First-principles data

crystal  space group  theory  net moment [μB per atom]
Co2Ni3Ag  P4/mmm, no. 123  PBEsol  0.87
GdOs2Si2  I4/mmm  LDA+U+SOC  0.00